Computed values

At the PET-MAD-S 1.6 (machine-learned potential) level, Ge3C [P-4m2] shows a lowest optical phonon at the zone centre (negative if imaginary) of 123.6 cm⁻¹.

According to PBEsol, cubic lead(II) zirconate has a shear modulus (Hill average) of 83.33 GPa, a Young's modulus (Hill average) of 215.4 GPa, an elastic constant C11 of 334.4 GPa, an elastic constant C12 of 92.04 GPa and an elastic constant C44 of 64.59 GPa. As measured, PbZrO3 (Pm-3m) has a C11 of 180.3 GPa (cubic perovskite, single crystal, paraelectric phase, softened close to the antiferroelectric transition temperature, Brillouin light scattering) and a C44 of 62.6 GPa (cubic perovskite, single crystal, paraelectric phase, close to the antiferroelectric transition temperature, Brillouin light scattering).